{"compound": "orthorhombic Hf3Ti4As4", "space_group": "Immm", "method": "DFT-r2SCAN", "real permittivity ε′ at 633 nm": 3.9, "imaginary part of the dielectric function at 633 nm": 20}
{"compound": "orthorhombic Cu5PdS4", "space_group": "Pmmn", "method": "DFT-r2SCAN", "real permittivity ε′ at 633 nm": -0.44, "imaginary part of the dielectric function at 633 nm": 4.5}
{"compound": "tetragonal CaHfPd6", "space_group": "P4/mmm", "method": "DFT-r2SCAN", "real permittivity ε′ at 633 nm": 20, "imaginary part of the dielectric function at 633 nm": 23}
{"compound": "orthorhombic ScTe2", "space_group": "Immm", "method": "r²SCAN+rVV10", "real permittivity ε′ at 633 nm": 9.2, "imaginary part of the dielectric function at 633 nm": 5.5}
{"compound": "LaRhCuGa2", "space_group": "P4/nmm", "method": "DFT-r2SCAN", "real permittivity ε′ at 633 nm": -8.3, "imaginary part of the dielectric function at 633 nm": 22}
{"compound": "orthorhombic Ca7Al3N2", "space_group": "Cmmm", "method": "DFT-r2SCAN", "real permittivity ε′ at 633 nm": 5.5, "imaginary part of the dielectric function at 633 nm": 9.1}
{"compound": "monoclinic Sr2AgSi", "space_group": "P21/m", "method": "DFT-r2SCAN", "real permittivity ε′ at 633 nm": -2.7, "imaginary part of the dielectric function at 633 nm": 13}
{"compound": "hexagonal Ti2V3Ru", "space_group": "P63/mmc", "method": "DFT-r2SCAN", "real permittivity ε′ at 633 nm": -4.7, "imaginary part of the dielectric function at 633 nm": 26}